First-principles data

When a free-standing 2D crystal of Bi<sub>2</sub>Se<sub>3</sub> (dibismuth triselenide) is calculated with optB88-vdW, the electron affinity χ is 5.2 eV. When In2GaAlO6 in R3 (+1% uniaxial strain along [0001]) is calculated with GGA-PBEsol, the cell length a is 5.192 Å, the c lattice constant is 13.71 Å, the volumetric mass density is 6.573 g cm⁻³, the ⟨d<sub>NN</sub>⟩ is 1.958 Å, the shortest Al nearest-neighbour distance is 1.894 Å and the d<sub>max</sub> from Al to its first coordination shell is 2.001 Å.